Computed values

We ran r2SCAN ΔSCF on r2SCAN+rVV10 geometries on a surface Mo atom (bonded to 10 Mo, and to 2 C of the adsorbate; 0.1 Å above the adsorbate-free surface's top heavy atom) beside reacted hexafluorobutadiene (split into C4F4 (on Mo) and 2 × F (on Mo)) on bare Mo(110) (coverage 0.89 per nm²) (remark: its lab check passed, but had no case like this; other products may be lower) and found that its binding energy of the Mo 3d5/2 photoemission line (zero at the Fermi level, calibrated using one measured line) is 227.74 eV, its XPS chemical shift of Mo 3d5/2 from the substrate component is -0.16 eV, its Mo 3d5/2 XPS shift due to initial-state effects, measured from the substrate's own peak is -0.07 eV and its final-state component of the Mo 3d5/2 CLS (referenced to the substrate line) is -0.09 eV.